| Compound | Symmetry | System | Method | Remark | Result | experimental value |
|---|---|---|---|---|---|---|
| NiCu2Au13 | I4/mmm | - | r²SCAN | - | shear modulus 25 GPa; Young's modulus of elasticity 71 GPa | - |
| rock-salt manganese monotelluride | Fm-3m, #225 | - | r2SCAN+rVV10 | - | CBM effective mass 0.29 m0 | - |
| hexagonal lanthanum carbonate fluoride (La(CO3)F) | P-62c, #190 | - | r²SCAN | - | bulk modulus 107 GPa | bulk modulus 105 GPa (bastnäsite, single crystal, 298 K, third-order Birch-Murnaghan fit, diamond anvil cell XRD) |
| CaPd2As2 | I4/mmm | - | r²SCAN | - | bulk modulus 98 GPa | - |
| hexagonal Gd5Si3O12N | P63/m, #176 | - | r²SCAN | - | shear modulus 60 GPa; Young's modulus of elasticity 155 GPa | - |
| orthorhombic Cs8(N3)7(OH) | Pmm2, #25 | (1 0 1)-oriented surface | r²SCAN | - | surface energy 0.1 J m⁻² | - |
| triclinic TlGa8Br8Cl7 | P1, #1 | - | rev-vdW-DF2 | - | volume 30 Å³ per atom | - |
| rhombohedral PdAg2F | R3m, #160 | - | r²SCAN | - | enthalpy of formation -0.6 eV per atom | - |
| Mg18GeSe6S13 | R-3 | - | r2SCAN+rVV10 | - | calculated density 3.31 g/cm³; decomposition energy (negative if stable) 26 meV atom⁻¹; cohesive energy 3.98 eV per atom | - |
| DyGaO3 | Ia-3 | - | r²SCAN | with most of the surface rearranged | area-averaged γ of the equilibrium crystal shape (ECS) 1.45 J m⁻²; particle flatness (Wulff model) 1; crystal elongation from the Wulff construction 1; sphericity Ψ of the equilibrium particle shape 0.95; formation energy of a 5-nanometer particle -2.887 eV per atom | - |
| tetragonal AgCu4I5(3 1 2) slab | I-4, #82 | - | r²SCAN | - | surface energy 0.1 J m⁻² | - |
| tetragonal MnCoAl2 | I4/mmm, #139 | - | r²SCAN | - | enthalpy of formation -0.4 eV per atom | - |
| SrUPt2 | Pmmn | - | r²SCAN | - | enthalpy of formation -0.9 eV per atom | - |
| orthorhombic Yb2MgMnCo4Ni(1 0 1) slab | Imma, #74 | - | RPBE | on (101), next to Co, Mg, Mn and Yb, at a higher saddle than the lowest, with the bond at 1.96 Å | transition-state energy ETS for dissociative adsorption of N2 with the RPBE functional 0.43 eV | - |
| LaAl3C3 | R3m | - | r²SCAN | - | theoretical band-gap energy 0.7 eV | - |
| tetragonal Sr2YGa2S6F | P-421m, #113 | - | r2SCAN+rVV10 | - | volume 25 Å³ per atom | - |
| monoclinic Al24SnGe4TcO48 | C2, #5 | - | r²SCAN | - | volume 10 Å³ per atom | - |
| tetragonal Ta2WAu | P42/mmc, #131 | - | r²SCAN | - | enthalpy of formation 0.1 eV per atom | - |
| rhombohedral ScIn2W4N6 | R-3m, #166 | - | r2SCAN+rVV10 | the magnetic order is undecided | maximum magnetic moment on an individual atom 0.19 Bohr magnetons; net magnetization 0.04 T; absolute DOS spin polarization at EF 13 %; energy of the lowest non-ferromagnetic order relative to the ferromagnetic state 2.4 meV per magnetic atom | - |
| K3LiCaCl6 | R-3c | - | r2SCAN+rVV10 | - | bulk modulus 22 GPa | - |
| ZrGeSi | Cmcm | - | r²SCAN | - | calculated density 6.07 g/cm³; decomposition energy (negative if stable) 8 meV atom⁻¹; cohesive energy 5.39 eV per atom; DOS at the Fermi level 0.20 per eV per atom | - |
| Cd5In6Al4S20 | I-4 | - | r2SCAN+rVV10 | - | enthalpy of formation -0.9 eV per atom | - |
| cubic pyrochlore yttrium digermanate | - | phosphorus at the germanium position | the study of a defect in HSE06 (on r2SCAN's structures) | - | HSE06 defect acceptor level above the VBM 4.80 eV; HSE06 trap depth of the deepest defect level, relative to the nearest band edge 0.40 eV; P donor level below the conduction band minimum (HSE06) 0.40 eV | - |
| ZrTi5N6 | C2/m | neutral N vacancy, N-rich | r²SCAN | - | ΔEf 3.0 eV | - |